Computed values

r²SCAN gives the (110) surface plane of A15 wolfram (d_slab = 8.0 Å) a density of states N(E) averaged over approximately E_F ± 0.2 eV of 0.996 states/eV per atom.